DFT results

[r2SCAN+rVV10] C₅H₄LiNO₃S (P1̄): C 2p electron count per atom (filled states) = 2.9, band center ε_2p − E_VBM of occupied C states = -4.22 eV, O 2p electron count per atom (filled states) = 4.9, band center ε_2p − E_VBM of occupied O states = -2.57 eV, N 2p electron count per atom (filled states) = 3.7, band center ε_2p − E_VBM of occupied N states = -3.04 eV